Task: estimate the r2SCAN result for the (120) surface of MnCo2B (Pnma).
Answer: surface energy 2.79 J/m2

Task: estimate the r2SCAN result for the (10-1) surface of La23RuO26(O2)11 (Pm) (remark: may be polar).
Answer: surface energy 0.83 J/m2

Task: estimate the r2SCAN result for V₃W₂Re₂Os₂Al (118) (I4/mmm).
Answer: surface energy 3.39 J/m2

Task: estimate the r2SCAN result for the (100) surface of SnGe4Si5 (I-4) (remark: may be polar).
Answer: surface energy 1.33 J/m2

Task: estimate the r2SCAN+rVV10 result for ordered K₁.₅Na₀.₅SnS₃ (111̄) (C2/m).
Answer: surface energy 0.35 J/m2

Q: What does r2SCAN+rVV10 give for the (11-20) surface of Ca3TeSeS (P3m1)?
A: The surface energy is 0.93 J/m2.

Q: What does r2SCAN give for a (001)-oriented surface of iron monoaluminide (FeAl) (Imma)?
A: The surface energy is 1.70 J/m2.

Q: What does r2SCAN+rVV10 give for Cu₂HgSnTe₂S₂ (111) (C2)?
A: The surface energy is 0.47 J/m2.

Task: estimate the r2SCAN result for the (10-14) surface of KLuTe2 (R-3m).
Answer: surface energy 0.30 J/m2

Task: estimate the r2SCAN+rVV10 result for BaLaSbO (211) (P4/nmm).
Answer: surface energy 0.75 J/m2

Task: estimate the r2SCAN result for the (110) surface of Ni2Cu2Zn3Ge (Pn-3m) (no spin).
Answer: surface energy 1.25 J/m2

Task: estimate the r2SCAN+rVV10 result for Tl(OH)F₂·H₂O (110) (Cm).
Answer: surface energy 0.52 J/m2

Q: What does r2SCAN give for FeCoSi (201) (Pnma) (remark: perhaps lowered by a distortion)?
A: The surface energy is 1.89 J/m2.

Task: estimate the r2SCAN result for a (211)-oriented surface of tantalum orthoborate (TaBO₄) (I4₁/a).
Answer: surface energy 0.69 J/m2

Q: What does r2SCAN give for Y₃SiN₄F (101) (I4/mcm)?
A: The surface energy is 1.35 J/m2.

Q: What does r2SCAN give for the (110) surface of Tb2CdS4 (Pnma)?
A: The surface energy is 0.71 J/m2.

Task: estimate the r2SCAN result for Zr₂RhPt₇ (131) (Cmmm).
Answer: surface energy 2.08 J/m2

Task: estimate the r2SCAN+rVV10 result for Sr₆Ca₂As₂Te₅ (0001) (R3̄m).
Answer: surface energy 0.62 J/m2

Task: estimate the r2SCAN result for a (0001)-oriented surface of iridium(IV) sulfide (IrS₂) (P3̄m1).
Answer: surface energy 0.07 J/m2

Task: estimate the r2SCAN result for the (132) surface of Sc3IrO (Cmcm).
Answer: surface energy 1.41 J/m2

Q: What does PBEsol give for the (0001) surface of Ac3O4 (P-3m1)?
A: The surface energy is 0.60 J/m2.

Q: What does r2SCAN+U+rVV10 give for WB₂O₆ (001) (P2₁2₁2)?
A: The surface energy is 0.39 J/m2.

Task: estimate the r2SCAN+rVV10 result for Bi₂₃MoAs₈Te₂₄ (110) (Cm).
Answer: surface energy 0.38 J/m2

Task: estimate the r2SCAN+rVV10 result for ordered InSb₀.₅As₀.₅ (102) (I4̄2d).
Answer: surface energy 0.61 J/m2

Task: estimate the r2SCAN result for LiZr₂N₃ (131) (C2/m).
Answer: surface energy 1.19 J/m2

Task: estimate the r2SCAN result for NiPd₂Te₂ (001) (P2₁/m) (spin polarisation off).
Answer: surface energy 0.46 J/m2

Q: What does r2SCAN+rVV10 give for CeThO₄ (101̄3) (P3̄m1)?
A: The surface energy is 1.70 J/m2.

Task: estimate the r2SCAN result for ZrAl₂Si (111) (Pmma).
Answer: surface energy 1.30 J/m2

Q: What does r2SCAN give for the (312) surface of PdSiTe2 (I-42d) (remark: perhaps lowered by a distortion)?
A: The surface energy is 0.16 J/m2.

Q: What does r2SCAN+rVV10 give for ZnHPTeO₆ (100) (P2₁)?
A: The surface energy is 0.52 J/m2.

Task: estimate the r2SCAN result for BeIr₂O₄ (111) (Pnma) (remark: may be polar).
Answer: surface energy 1.95 J/m2

Task: estimate the r2SCAN+rVV10 result for Zr₆SiBr₁₂ (314̄2) (R3̄).
Answer: surface energy 0.27 J/m2